Formula; System; Theory; Weight of O-centered 2p orbitals in the vertical-ionization hole orbital [%]; Weight of H-centered 1s orbitals in the vertical-ionization hole orbital [%]; Weight of C-centered 2p orbitals in the vertical-ionization hole orbital [%]; RMS radius of the orbital vacated by vertical ionization [angstrom]
gaseous Zr(OMe)4(NCMe); name: (acetonitrile)tetramethoxozirconium; ωB97M-V//ωB97X-D3(BJ); 79; 14; 5; 2.2